Computed values

TaMoCSi (space group R3m), +1.6% biaxial strain in the (0001) plane, other dimensions held by GGA-PBEsol -> average DOS within approximately ±0.2 eV of the Fermi level 0.796 states/eV per atom, mean Fermi velocity ⟨vF⟩ 3.757 10⁵ m/s, total energy per atom referenced to zero strain 9.216 meV/atom, mean in-plane stress (negative in compression) 6.725 GPa